Simulation summary

compound & space group & system & functional & remark & result \\
\hline
amorphous InGaZnO$_{4}$ cooled from the melt at 270 K/ps & - & Zn atom (with a share of the trapped electrons; neighbours O at 1.98, 2.05 and 2.23 Å; nearest metal In at 2.66 Å; 1.99 Å from the defect) at an O vacancy holding one H (charge -1; as H on metal; the missing O was bonded to 2 In, 1 Ga and 1 Zn; nearest metals In at 1.9 Å, Ga at 1.9 Å, Zn at 2.0 Å, In at 2.7 Å and Ga at 3.6 Å) & DFT-r2SCAN & a learned potential made the glass; it may ionize in a larger cell; metals trap two of the electrons, and in HSE06 such forms are almost never as stable as charge +1 & change in atomic-sphere s occupancy Δn$_{s}$ (same atom, with the defect minus without) 0.08 \\
amorphous HfO$_{2}$ surface with an OH density of 6.7 nm⁻² & - & reaction Hf(NMe2)4 → HfC8H24N4(H)* (in which the surface's O-H bond parts, with what it took from the surface in brackets; Hf(NMe2)4 = tetrakis(dimethylamido)hafnium) at a full inhibitor layer of ethanethiol (bound by EtSH + OH* → C2H5S* + H2O; 3.3 per nm²), less one molecule per cell,, simulation cell cross-section 1.19 nm² & rev-vdW-DF2//r²SCAN+rVV10 & not checked against measurements; one patch of a glass that a learned potential made & ΔE$_{rxn}$ (separated reactants → adsorbed products) -1.76 eV \\
gaseous In(OiPr)3 & - & name: triisopropoxoindium & ωB97X-D3(BJ) & - & indium–oxygen distance (centre to ligand) 1.976 Å; angle O-In-O 120 deg \\
gas-phase reaction RuO4 + cyclo[NHSiH2NHSiH2] → RuO3(cyclo[NSiH2NHSiH2])(OH) & - & second reactant: a molecular model of a silazane ring of two Si; surface modeled: silicon nitride & transition-state theory with Eckart tunneling on ωB97M-V//ωB97X-D3(BJ) & not checked against measurements; a structure keeps a stray imaginary mode; spin-contaminated & high-pressure-limit log₁₀(reaction efficiency per collision) at 100 °C -23.6; high-pressure-limit log₁₀(reaction efficiency per collision) at 200 °C -19.7; high-pressure-limit log₁₀(reaction efficiency per collision) at 300 °C -17.1; high-pressure-limit log₁₀(reaction efficiency per collision) at 400 °C -15.2 \\
non-crystalline In-Ga oxide of metal composition In:Ga = 1:1 & - & In atom (neighbours O at 2.06, 2.09, 2.11, 2.11 and 2.23 Å; nearest metal Ga at 2.96 Å; 4.76 Å from the defect) at an O vacancy (charge +1; the missing O was bonded to 1 In and 2 Ga; nearest metals Ga at 1.7 Å, In at 1.9 Å, Ga at 2.5 Å, Ga at 3.3 Å and In at 3.4 Å) & LAK on r²SCAN geometries & not checked against measurements; a learned potential made the glass; the isotropic part lacks core polarization; this form is never the stable one in HSE06 & Fermi contact term for ¹¹⁵In 32.2 MHz; principal ¹¹⁵In hyperfine coupling constant of least magnitude 29.6 MHz; middle eigenvalue of the In-115 hyperfine matrix (ordered by magnitude) 29.8 MHz; ¹¹⁵In A-tensor principal value (largest by absolute value) 37.1 MHz \\
Gd-doped polar orthorhombic ZrO$_{2}$ (Pca2₁) with Gd on 6.25% of cation sites and charge-compensating vacancies on 1.56% of O sites & - & (001)-oriented film at -3% epitaxial strain, biaxial, one Zr$_{30}$Gd$_{2}$O$_{63}$ special quasirandom structure, uniform switching in which polar layers become spacers and vice versa & DFT-r2SCAN & not checked against measurements & ferroelectric switching energy barrier 28.3 meV per formula unit; relative energy of the reversed state (initial state = 0, dopants not redistributed) 16.2 meV per formula unit; P$_{s}$ = ΔP/2 along the c axis 53.7 μC/cm² \\
one F atom replacing one O atom in amorphous In-Ga-Zn oxide (In:Ga:Zn atomic ratio 1:1:2) & - & O site originally coordinated by two Zn (1.97, 2.07 Å) and two In (2.13, 2.29 Å), Fermi level at the CBM, relative to ½F$_{2}$ and ½O$_{2}$ & DD-PBE0 & a learned potential made the glass; not checked against measurements; one site in one model; the ion has left its site, so it's more like an interstitial near a neutral vacancy; includes a lasting rearrangement of the glass & defect formation energy, q = -1 0.27 eV \\
gaseous Sn(O2CH)2 & - & name: bis(formato)tin & ωB97X-D3(BJ) & - & distance from the Sn centre to the nearest ligand O atom 2.182 Å; longest centre–ligand distance r$_{max}$(Sn–O) 2.344 Å; minimum O-Sn-O angle 58 deg; largest O–Sn–O bond angle 124 deg \\
MgO & Fm-3m & C on O's site, in its lowest form at each charge & DFT-HSE06 & not checked against measurements & charge-state transition level (−/2−) referenced to the VBM 4.85 eV; linear pressure coefficient of ε(-1/-2) − E$_{VBM}$ 38 meV/GPa; pressure derivative of the (-1/-2) level depth below the conduction-band minimum 26 meV/GPa \\
oxidation of the Si–Si bond in the silicon cluster model Si(OH)F$_{2}$–SiH$_{3}$ by aqueous peracetic acid & - & 3 extra explicit H2O, [etchant] = 1 M, multistep oxidation pathway & ωB97M-V/SMD//B3LYP-D4 & this method missed its lab check & gas-phase electronic contribution to ΔG‡ at 25 °C 52.8 kJ/mol; continuum solvation contribution to ΔG‡ at 25 °C -58.5 kJ/mol; zero-point energy contribution to the Gibbs free energy of activation at 25 °C 4.7 kJ/mol; thermal enthalpy term in the activation free energy at 25 °C -1.5 kJ/mol; activation entropy term −TΔS‡ at 25 °C 57.3 kJ/mol \\
the reaction Al(CH3)3F* + MoF5* → Al(CH3)2F* + Mo(CH3)F5* on Mo(110) & - & - & harmonic transition-state theory on optB88-vdW//rev-vdW-DF2 & the same calculation in rev-vdW-DF2 missed its lab check on barriers; the barrier may be far too high, as the path may not begin at the reactant's lowest pose; only an estimate, as no saddle converged; a reactant or product has no intact minimum & log10 of the forward rate coefficient in s⁻¹ per surface site at 200 °C, for unit coverages of the reactants -6.8; log10 of the forward rate coefficient in s⁻¹ per surface site at 300 °C, for unit coverages of the reactants -3.6; log10 of the forward rate coefficient in s⁻¹ per surface site at 400 °C, for unit coverages of the reactants -1.3 \\
dissociative electron ionisation of an isolated TaCl$_{3}$(OH) molecule into TaCl$_{3}$⁺, neutral OH and 2 outgoing electrons & - & - & r²SCAN-D4//ωB97X-D3(BJ) & not checked against measurements & thermochemical onset at 0 K 12.37 eV \\
bare (0001) face of beta-Si$_{3}$N$_{4}$ & - & surface Si atom (bonded to 3 N, and to N of the adsorbate; 0.3 Å below the adsorbate-free surface's top heavy atom) beside intact adsorbed NH3, coverage 0.67 × 10¹⁴ cm⁻² & r²SCAN on r²SCAN+rVV10 geometries & the surface is metastable, as it has a lower form & initial-state Bader charge of Si (no core hole) 3.05 e; q$_{Bader}$(Si) with the core hole (hole charge included) 2.98 e \\
a-Al$_{2}$O$_{3}$/a-InGa$_{3}$Zn$_{2}$O$_{8}$ stack & - & Zn atom (bonded to 3 O at 1.87 to 1.98 Å; 3.3 Å into the amorphous InGa3Zn2O8 from the interface) in a stack & PBEsol ΔSCF on HSE06 geometries & atoms' shifts narrowly missed their lab check; one small model of the interface & Zn 2p core-electron binding energy shift (ΔCEBE), with the a-InGa$_{3}$Zn$_{2}$O$_{8}$ interior average set to zero 0.00 eV; initial-state Zn 2p CLS (vs. a-InGa$_{3}$Zn$_{2}$O$_{8}$ interior average) 0.20 eV; final-state part of the Zn 2p CLS (vs. a-InGa$_{3}$Zn$_{2}$O$_{8}$ interior mean) -0.20 eV \\
adsorbed layer of Cl atoms on Si/Ti-terminated Ti$_{5}$Si$_{3}$(0001) & - & cell cross-section 1.44 nm^2 & harmonic free energies on optB88-vdW//rev-vdW-DF2 & not checked against measurements; rough, and ignores reactions; a lower bound, as no denser layer was counted & coverage in equilibrium with 10 Pa of Cl$_{2}$ at 200 °C 11.1 per nm²; coverage in equilibrium with 10 Pa of Cl$_{2}$ at 300 °C 8.3 per nm²; coverage in equilibrium with 10 Pa of Cl$_{2}$ at 400 °C 8.3 per nm² \\
polar orthorhombic (Pca21) HfO2 with Si on 3.12% of the cation sites & - & stress-free, one quasi-random Hf31SiO64 cell & DFT-HSE06 & not checked against measurements & average high-frequency dielectric constant ε$_{∞}$ 4.38 \\
2H-MoS2 & P63/mmc & Bi on S's site & G₀W₀@r²SCAN + r²SCAN+rVV10 relaxation energies & spin-orbit coupling matters here, and is left out; not converged with the cell's size; not checked against measurements & charge-state transition level (0/−) referenced to the VBM 0.28 eV \\
two-atom system of uncharged Fe and Os in free space & - & lowest electronic state found, relative to the separated-atom limit & scalar-relativistic ωB97M-V & not checked against measurements; lacks spin-orbit coupling, which matters here & interaction energy at a separation of 1.6 Å 4.716 eV; interaction energy at a separation of 1.8 Å 1.139 eV; interaction energy at a separation of 2 Å -0.307 eV \\
chlorine incorporated at one Si lattice site 2.5 Å beneath the Si-terminated (112) surface of WSi$_{2}$ (tetragonal) & - & - & rev-vdW-DF2 & this method missed its lab check on pure metals; metastable, as a structure with a displaced host atom lies over 1 eV lower & substitutional formation energy E$_{f}$ (μ_Cl from gaseous HCl minus 1/2 H$_{2}$, μ_Si from bulk solid Si) 3.63 eV; energy of the impurity at this site relative to the same kind of site 4.4 Å deep (negative means more stable here) -0.12 eV \\
SiCl* + H* → HCl* + Si* on Rh(111) & - & - & r²SCAN+rVV10//rev-vdW-DF2 & not checked against measurements; the slab's lower magnetic state isn't used & surface reaction energy ΔE, each adsorbate in its own cell 1.72 eV \\
amorphous SiO$_{2}$ surface with an OH density of 4.1 nm⁻² & - & reaction [C2F3O2]* + Hf(NMe2)4 → NMe2* + [C2F3O2]Hf(NMe2)3 (Hf(NMe2)4 = tetrakis(dimethylamido)hafnium) at a full inhibitor layer of CF3COOH (bound by CF3COOH + OH* → C2O2F3* + H2O; 3.4 per nm²), simulation cell cross-section 1.45 nm² & rev-vdW-DF2//r²SCAN+rVV10 & not checked against measurements; one patch of a glass that a learned potential made; the separated products may be too high; the slab has a lower form & ΔE$_{rxn}$ (separated reactants → separated products) -1.14 eV \\
parallel bilayer of PtS2 with its upper layer shifted 5/12 of the cell's long diagonal from AbC CaB stacking & - & sites lettered from the bottom, anions in capitals, AbC AbC is at 1/3 & r²SCAN+rVV10 & not checked against measurements & bilayer energy minus that of the AbC AbC stacking sequence 18.68 meV per unit cell; van der Waals gap (distance between facing atomic planes) 2.946 Å \\
Ni/Si-terminated NiSi(010) slab with O substituted for one of its top-layer Si atoms & - & unit cell with b < a < c, O leaves the site during geometry optimization & BEEF-vdW on rescaled rev-vdW-DF2 geometries & the same calculation in rev-vdW-DF2 missed its lab check on pure metals; a host atom moved far off its site & incorporation energy of O in place of Si (vs. gaseous H$_{2}$O less H$_{2}$ for O, crystalline Si for the removed atom) 0.66 eV; energy of the impurity at this site relative to the same kind of site 5.0 Å deep (negative means more stable here) -2.34 eV \\
hydrogen-passivated germanium (111) surface & - & reaction H* + H* → H2(g) (recombinative desorption) at two neighbouring top atoms (Ge-H and Ge-H), periodic surface cell, 1.25 nm² & transition-state theory on r²SCAN+rVV10 & this method missed its lab check on barriers & common logarithm of the reaction rate constant over the barrier (s⁻¹) at T = 300 °C -1.7; common logarithm of the reaction rate constant over the barrier (s⁻¹) at T = 400 °C 0.5; common logarithm of the reaction rate constant over the barrier (s⁻¹) at T = 500 °C 2.2 \\
(111) face of bare copper & - & ordered monolayer of the phosphonic acid C6H2F5O3P (R-PO(OH)2 → RPO3H* + ½ H2, R = pentafluorophenyl) & r²SCAN+rVV10 on rev-vdW-DF2 geometries & this kind of calculation missed its lab check & grafting density σ with minimum energy per molecule (σ = 2.6, 3.04 or 3.64) 3.64 molecules/nm² \\
interstitial H in amorphous In-Ga oxide (In:Ga = 1:5) & - & - & DD-PBE0 + transition-state theory with r²SCAN prefactors & a learned potential made the glass; the activation energy is too high, to judge by measurements & sample-to-sample σ of the diffusion activation energy E$_{a}$(D), charge +1, temperature range 100–400 °C 0.16 eV \\
(10$\bar{1}$0) surface of AlN with one NH$_{2}$ group bonded to each outermost aluminum and one hydrogen atom to each outermost nitrogen & - & band of the Al-N stretch of NH2 bonded to Al (mixed with the rock of NH2 bonded to Al; motion of the slab's own bonds; the higher in wavenumber of 2 such; one mode per cell) at the reacting site before the step N-H* + Hf(NMe2)4 → N-Hf(NMe2)3* + HNMe2, supercell cross-section 0.9 nm² & DFT-PBEsol & - & wave number (harmonic) 750 cm^-1 \\
bond scission in C$_{2}$H$_{5}$* forming C$_{2}$H$_{4}$* + H* on Al-terminated θ-CuAl$_{2}$(001) after preadsorption of 10.9 N atoms nm⁻² & - & cell cross-section 1.46 nm^2 & rev-vdW-DF2 & not checked against measurements; the surface itself rearranges; may include a further rebuilding of the surface & surface reaction energy ΔE, each adsorbate in its own cell 1.02 eV \\
reaction Rh(acac)2* → Rh(CH3C(O)CHC(CH2)O)(acac)* + H* on Si-terminated MnP-type RhSi(011) (axes b < a < c) & - & acac: acetylacetonate & RPBE//rev-vdW-DF2 & - & activation energy from the adsorbed reactant 0.98 eV \\
a-ZrO$_{2}$ & - & reaction Zr-O + H2O → Zr-OH + H-O of one molecule with one Zr-O bond, at one 1.96 Å bond picked for a low product, with the attacked Zr bonded to 6 O, and the leaving O to 2 Zr at an angle of 146° to the bond, before the molecule comes & r²SCAN+rVV10 & a learned potential made the glass & Bader charge on the attacked Zr atom 2.64 e; Bader charge of the leaving oxygen -1.28 e \\
O-vacancy defect near the interface of an amorphous ZrO$_{2}$ film on amorphous Al$_{2}$O$_{3}$ & - & layer: amorphous ZrO$_{2}$, distance from interface 2: 0.6 Å, bonded atoms: 1 Al + 3 Zr & DFT-HSE06 & one site in one model; a metastable level; this method missed its lab check; includes rebonding & vertical defect level above the valence band edge of amorphous ZrO$_{2}$, charge state +1 to 0 4.68 eV; ionic relaxation energy in charge state 0 after a vertical transition from charge state +1 1.18 eV; vertical defect level above the valence band edge of amorphous ZrO$_{2}$, charge state 0 to +1 2.21 eV; ionic relaxation energy in charge state +1 after a vertical transition from charge state 0 1.29 eV; ΔQ between the relaxed geometries of charge states +1 and 0 4.8 amu^½ Å \\
clean (0001) surface of ruthenium & - & band of the C-H stretch of CH bonded to two C and Ru (the lower in wavenumber of 2 such; 2 modes per cell) at the reacting site after the step aniline → NHPh* + H* (aniline dissociates at a bond to H), supercell cross-section 1.0 nm² & DFT-PBEsol & such values missed their lab check in r2SCAN+rVV10; the product may have lower forms & intensity-weighted average harmonic wavenumber 2964 cm^-1 \\